Computed values

Crystal  System  Theory  Remark  Macroscopic migration barrier, highest saddle on the easiest long-range path minus deepest-site energy, q = +1 [eV]
interstitial H in non-crystalline InGaZnO₄  168-atom sample no. 5  DD-PBE0  a learned potential made the glass; the activation energy is too high, to judge by measurements  1.33